r2SCAN-D4//PBE0-D3(BJ) run on gas-phase reaction BCl2(OPh) → BCl2 + OPh (remark: not checked against measurements) finished: bond dissociation enthalpy at 298 K = 446.3 kJ/mol
CCSD(T)//PBE0-D3(BJ) run on gas-phase reaction Si(NMe2)3(SH) → Si(NMe2)3 + SH (remark: not checked against measurements) finished: bond dissociation enthalpy at 298 K = 396.8 kJ/mol
ωB97M-V//PBE0-D3(BJ) run on gas-phase reaction HfCl4(PH3) → HfCl4 + PH3 (remark: not checked against measurements) finished: bond dissociation enthalpy at 298 K = 38.8 kJ/mol, Gibbs energy of reaction at 298 K and 1 bar = -1 kJ/mol, Gibbs energy of reaction at 500 K and 1 bar = -29 kJ/mol, Gibbs energy of reaction at 700 K and 1 bar = -56 kJ/mol
PBE0-D3(BJ) run on gas-phase reaction GeMe3(SH) → GeMe3 + SH (remark: not checked against measurements) finished: bond dissociation enthalpy at 298 K = 346.0 kJ/mol, reaction entropy at 298 K and 1 bar = 145 J/(mol K)
ωB97M(2)//PBE0-D3(BJ) run on gas-phase reaction MoCl4(PMe3)2 → MoCl4(PMe3) + PMe3 (remark: this method missed its lab check) finished: bond dissociation enthalpy at 298 K = 132.5 kJ/mol
CCSD(T)//PBE0-D3(BJ) run on the gas-phase reaction MnCp(C2H4)(CO)2 → MnCp(CO)2 + C2H4 (remark: a ground state's spin is unsure) finished: bond dissociation enthalpy at 298 K = 158.1 kJ/mol
ωB97M-V//PBE0-D3(BJ) run on gas-phase reaction SbH2(NMe2) → SbH2 + NMe2 (remark: not checked against measurements) finished: bond dissociation enthalpy at 298 K = 199.9 kJ/mol, Gibbs energy of reaction at 298 K and 1 bar = 150 kJ/mol, Gibbs energy of reaction at 500 K and 1 bar = 116 kJ/mol, Gibbs energy of reaction at 700 K and 1 bar = 84 kJ/mol
ωB97M(2)//PBE0-D3(BJ) run on gas-phase reaction Si(OH) → Si + OH (remark: not checked against measurements) finished: bond dissociation enthalpy at 298 K = 491.2 kJ/mol
ωB97M(2)//PBE0-D3(BJ) run on gas-phase reaction Ir(MeCp)(C2H4)2 → Ir(MeCp)(C2H4) + C2H4 (remark: not checked against measurements) finished: bond dissociation enthalpy at 298 K = 211.3 kJ/mol
r2SCAN-D4//PBE0-D3(BJ) run on gas-phase reaction TiEt(NMe2)3 → TiEt(NMe2)2 + NMe2 (remark: not checked against measurements) finished: bond dissociation enthalpy at 298 K = 334.7 kJ/mol
PBE0-D3(BJ) run on the gas-phase reaction ZnMeF → ZnMe + F finished: bond dissociation enthalpy at 298 K = 521.1 kJ/mol, reaction entropy at 298 K and 1 bar = 135 J/(mol K)
ωB97M-V//PBE0-D3(BJ) run on gas-phase reaction HfH4 → HfH3 + H (remark: not checked against measurements) finished: bond dissociation enthalpy at 298 K = 333.1 kJ/mol, Gibbs energy of reaction at 298 K and 1 bar = 296 kJ/mol, Gibbs energy of reaction at 500 K and 1 bar = 270 kJ/mol, Gibbs energy of reaction at 700 K and 1 bar = 244 kJ/mol
PBE0-D3(BJ) run on gas-phase reaction SnH3(OH) → SnH2(OH) + H finished: bond dissociation enthalpy at 298 K = 297.8 kJ/mol, reaction entropy at 298 K and 1 bar = 116 J/(mol K)
r2SCAN-D4//PBE0-D3(BJ) run on gas-phase reaction ZnH(NEtMe) → ZnH + NEtMe (remark: not checked against measurements) finished: bond dissociation enthalpy at 298 K = 276.1 kJ/mol
r2SCAN-D4//PBE0-D3(BJ) run on the gas-phase reaction ReO3Cl → ReO3 + Cl finished: bond dissociation enthalpy at 298 K = 422.7 kJ/mol
r2SCAN-D4//PBE0-D3(BJ) run on gas-phase reaction WO2(NH2)2 → WO2(NH2) + NH2 (remark: not checked against measurements) finished: bond dissociation enthalpy at 298 K = 407.8 kJ/mol